{"compound": "TiCu3Al4", "space_group": "P4/mmm", "system": "on the lattice of TiCu3Zn4", "method": "MS-PBEl", "electronic density of states near the Fermi level (within about 0.2 eV) [states/eV per atom]": 0.588}